At the DFT-r2SCAN level, a (101̄4)-oriented surface of Pb₃(AsO₄)₂ (space group R3̄m, rhombohedral) (terminated by O over 2 O, As and Pb, from the bulk band edges) shows a valence band maximum below the vacuum level of 7.33 eV.
According to DFT-r2SCAN, a (100)-oriented surface of Ti₆Ir₇Al₁₆ (space group Fm3̄m, cubic) (terminated by 4 Al over Ti₄Ir₃) has a work function of 3.81 eV.
According to DFT-r2SCAN, a neutral silicon-site vacancy (VSi) in tetragonal Pt₂Si (μ_Si at the Si-rich limit) has a formation energy before geometry optimization of 2.49 eV and a Δμ_tot of 0.0 μ_B.
According to DFT-r2SCAN, a (101̄0)-oriented surface of NaSm₃SiS₇ (space group P6₃, hexagonal) (terminated by a half-occupied layer of Na over S, from the bulk band edges) (remark: 4f levels left out) has an EA of 1.85 eV.